Calculated properties

BEEF-vdW gives BiC2Lu4Sn in No. 187 a formation energy of -0.60 eV per atom.
TM predicts that HSeTl in No. 107 (remark: doubtful: it includes the strain energy of another functional's geometry) has a formation energy of -0.08 eV per atom.
GGA-PBEsol gives Cu2RhTa in No. 139 a formation energy of -0.16 eV per atom.
vdW-DF3-opt2 predicts that N2PSeTi4 in No. 187 has a formation energy of -1.58 eV per atom.
WC predicts that AuCu2Zn5 in No. 139 (remark: doubtful: it includes the strain energy of another functional's geometry) has a formation energy of -0.11 eV per atom.
GGA-PBEsol gives Br3I2In4Tl in No. 12 a formation energy of -0.66 eV per atom.
PET-OMAD-S+D3(BJ) (machine-learned potential) gives KS2Sb in No. 164 a formation energy of -0.83 eV per atom.
rev-vdW-DF2 predicts that InH3 (indigane) in No. 71 has a formation energy of 0.42 eV per atom.
GGA-PBEsol predicts that AuInSb2 in No. 115 has a formation energy of 0.08 eV per atom.
PET-OMAD-S (machine-learned potential) predicts that BCu2GaS4 in No. 82 has a formation energy of -0.51 eV per atom.
WC gives V3W5 in No. 229 (remark: doubtful: it includes the strain energy of another functional's geometry) a formation energy of -0.08 eV per atom.
GGA-PBEsol gives GeO4Sn in No. 18 a formation energy of -1.68 eV per atom.
GGA-PBEsol predicts that Cu4SnZr in No. 216 has a formation energy of -0.10 eV per atom.
r²SCAN predicts that AsBa4P3Zn2 in No. 8 has a formation energy of -1.12 eV per atom.
r²SCAN gives AsBi2GaIn2 in No. 44 a formation energy of -0.13 eV per atom.
r²SCAN gives Ge2MgSe2Te in No. 71 a formation energy of -0.44 eV per atom.
GGA-PBEsol predicts that BaCa3Se4 in No. 123 has a formation energy of -1.99 eV per atom.
r²SCAN predicts that HgILiSe in No. 160 has a formation energy of -0.85 eV per atom.
r2SCAN+SOC gives Rh2TiW3 in No. 42 (remark: doubtful: it includes the strain energy of another functional's geometry) a formation energy of 0.02 eV per atom.
PET-OMat-S (machine-learned potential) predicts that As3BIn3Sb in No. 38 has a formation energy of 0.02 eV per atom.
SCAN+rVV10 gives CaMnO8Te2 in No. 12 a formation energy of -1.63 eV per atom.
r²SCAN gives Mg6NiPtPd4 in I4/mmm a formation energy of -0.65 eV per atom.
HSE gives chalcopyrite AuInTe2 a formation energy of -0.33 eV per atom.
DFT-LDA gives GeSi3 in I-42d a formation energy of 0.01 eV per atom.
HSE predicts that Cd2SSe2TeZn2 in No. 38 has a formation energy of -0.74 eV per atom.
RPA@r2SCAN predicts that NaLiZnTe2 in P3m1 has a formation energy of -0.95 eV per atom.
GGA-PBEsol gives Ag2CsF3 in No. 71 a formation energy of -1.45 eV per atom.
PET-MAD-S 1.6 (machine-learned potential) predicts that B3NP2 in No. 44 has a formation energy of -0.43 eV per atom.
r²SCAN gives MoRu3 in P63/mmc a formation energy of -0.06 eV per atom.
PET-MAD-S 1.6+D3(BJ) (machine-learned potential) gives As3In7Sb4 in No. 160 a formation energy of -0.25 eV per atom.
DFT-LDA gives Hf6CuAg5 in Cmm2 (remark: doubtful: it includes the strain energy of another functional's geometry) a formation energy of -0.12 eV per atom.
GGA-PBEsol gives Au2Ga2Sn in P-3m1 a formation energy of -0.17 eV per atom.